amorphous In-Ga-Zn oxide (In:Ga:Zn = 1:2:1), Zn atom (bonded to 4 O; 3.70 Å from the defect) at interstitial H (charge -1; as H on metal; nearest metals Ga at 1.5 Å, Zn at 2.3 Å, Ga at 3.1 Å, Ga at 3.2 Å and Ga at 3.2 Å) / HSE06 on r2SCAN geometries (remark: such values missed their lab check; a learned potential made the glass; usually not the lowest form at this charge) / QCC C_Q for Zn-67: 19.9 MHz